Calculated properties

According to HSE06, an yttrium atom occupying a tin lattice site in rutile stannic oxide (P42/mnm) (charge 0, spin 1/2, about Cs symmetry, nucleus: O with 3 Sn at 2.06 to 2.10 Å, 2.84 Å from the atom with the most spin, mean of 2 alike) has a smallest-magnitude principal value of the ¹⁷O hyperfine tensor of 2.08 MHz, a ¹⁷O principal hyperfine coupling constant (middle by magnitude) of 2.37 MHz, an oxygen-17 hyperfine interaction tensor eigenvalue farthest from zero of -11.9 MHz and a core contribution to the ¹⁷O Fermi contact term of 3.67 MHz. At the HSE06 level, the scandium–scandium complex (Sc_Mg–Sc_Mg) in magnesia (MgO) (Fm-3m) (charge 0, spin 1, about D2h symmetry, nucleus: O with 6 Mg at 2.08 to 2.11 Å, 4.67 Å from the atom with the most spin, mean of 4 alike) shows a smallest-magnitude principal value of the ¹⁷O hyperfine tensor of -0.30 MHz, a ¹⁷O principal hyperfine coupling constant (middle by magnitude) of -0.31 MHz, an oxygen-17 hyperfine interaction tensor eigenvalue farthest from zero of -0.65 MHz and a core contribution to the ¹⁷O Fermi contact term of 0.01 MHz. According to HSE06, In on Hf's site next to Si on Hf's site in monoclinic HfO2 (P21/c) (charge 0, spin 1/2, about C1 symmetry, nucleus: O with 1 Si at 1.73 Å and 1 Hf at 2.22 Å, with the most spin) (remark: a lower, rearranged state exists) has a smallest-magnitude principal value of the ¹⁷O hyperfine tensor of 14.0 MHz, a ¹⁷O principal hyperfine coupling constant (middle by magnitude) of 14.4 MHz, an oxygen-17 hyperfine interaction tensor eigenvalue farthest from zero of -236 MHz and a core contribution to the ¹⁷O Fermi contact term of 71.3 MHz. At the HSE06 level, the magnesium–nitrogen complex (Mg_Ga–N_O) in beta-gallia (C2/m) (charge +3, spin 1/2, on the O site with 3 Ga at a mean 1.91 Å and the Ga site with 6 O at a mean 2.00 Å, about C1 symmetry, nucleus: O with 1 N at 1.34 Å and 2 Ga at 2.03 to 2.25 Å, 1.34 Å from the atom with the most spin) shows a smallest-magnitude principal value of the ¹⁷O hyperfine tensor of 10.4 MHz, a ¹⁷O principal hyperfine coupling constant (middle by magnitude) of 13.1 MHz, an oxygen-17 hyperfine interaction tensor eigenvalue farthest from zero of -67.8 MHz and a core contribution to the ¹⁷O Fermi contact term of 19.7 MHz. At the HSE06 level, a nickel atom occupying a zirconium lattice site in monoclinic zirconium oxide (P21/c) (charge 0, spin 1, about C1 symmetry, nucleus: O with 3 Zr at 2.03 to 2.18 Å, 4.52 Å from the atom with the most spin) (remark: a lower, rearranged state exists) shows a smallest-magnitude principal value of the ¹⁷O hyperfine tensor of -0.05 MHz, a ¹⁷O principal hyperfine coupling constant (middle by magnitude) of 0.10 MHz, an oxygen-17 hyperfine interaction tensor eigenvalue farthest from zero of -7.64 MHz and a core contribution to the ¹⁷O Fermi contact term of 2.05 MHz. According to HSE06, W on Hf's site in HfZrO4 (Pc) (polar orthorhombic phase, Hf and Zr in alternate (001) planes, charge -1, spin 3/2, about C1 symmetry, nucleus: O with 1 Hf at 2.03 Å and 2 Zr at 2.03 to 2.14 Å, 2.8 Å from the atom with the most spin) has a smallest-magnitude principal value of the ¹⁷O hyperfine tensor of -8.96 MHz, a ¹⁷O principal hyperfine coupling constant (middle by magnitude) of -9.02 MHz, an oxygen-17 hyperfine interaction tensor eigenvalue farthest from zero of -12.0 MHz and a core contribution to the ¹⁷O Fermi contact term of 0.46 MHz. According to HSE06, a tungsten atom occupying an indium lattice site in IGZO (InGaZnO4) (P2/m) (Ga and Zn ordered in rows, charge +1, spin 1, on the In site with 6 O at a mean 2.19 Å, about C2h symmetry, nucleus: O with 1 Ga at 1.99 Å, 1 W at 2.12 Å and 2 In at 2.24 Å, 2.12 Å from the atom with the most spin, mean of 2 alike) (remark: sensitive to the k-mesh) has a smallest-magnitude principal value of the ¹⁷O hyperfine tensor of -1.02 MHz, a ¹⁷O principal hyperfine coupling constant (middle by magnitude) of -1.55 MHz, an oxygen-17 hyperfine interaction tensor eigenvalue farthest from zero of 3.91 MHz and a core contribution to the ¹⁷O Fermi contact term of -0.02 MHz. At the HSE06 level, the calcium–germanium complex (Ca_Y–Ge_Y) in bixbyite yttrium(III) oxide (charge +1, spin 1/2, on the Y site with 6 O at a mean 2.28 Å and the Y site with 6 O at a mean 2.28 Å, about C1 symmetry, nucleus: O with 4 Y at 2.20 to 2.36 Å, 2.75 Å from the atom with the most spin) shows a smallest-magnitude principal value of the ¹⁷O hyperfine tensor of -2.47 MHz, a ¹⁷O principal hyperfine coupling constant (middle by magnitude) of -2.61 MHz, an oxygen-17 hyperfine interaction tensor eigenvalue farthest from zero of -34.7 MHz and a core contribution to the ¹⁷O Fermi contact term of 9.03 MHz.